{"compound": "gas-phase reaction TeMe2 → TeMe + Me", "method": "PBE0-D3(BJ)", "R(Te-C_LG) in the reactant, LG = leaving group [Å]": 2.136, "total Mayer-Wiberg bond order to the leaving ligand": 1.00, "relaxed bond stiffness (inverse compliance) of the bond being cleaved [N/m]": 223, "Bader charge of the leaving ligand in the reactant [e]": -0.21, "vertical bond dissociation energy, electronic energy only [kJ/mol]": 286}
{"compound": "gas-phase reaction Te(CF3)Cl → TeCl + CF3", "method": "PBE0-D3(BJ)", "R(Te-C_LG) in the reactant, LG = leaving group [Å]": 2.179, "total Mayer-Wiberg bond order to the leaving ligand": 0.88, "relaxed bond stiffness (inverse compliance) of the bond being cleaved [N/m]": 198, "Bader charge of the leaving ligand in the reactant [e]": -0.30, "vertical bond dissociation energy, electronic energy only [kJ/mol]": 229}